First-principles data

Within DFT-r2SCAN, an O atom (bonded to 1 In, 1 Ga and 2 Zn at 1.93 to 2.20 Å) in a-InGaZnO4 cooled at a rate of 270 × 10¹² K/s (defect-free, quenched sample 7) (remark: such values missed their lab check; a learned potential made the glass) is found to have a ¹⁷O quadrupolar coupling constant C_Q of 4.31 MHz and a quadrupolar asymmetry of 0.64.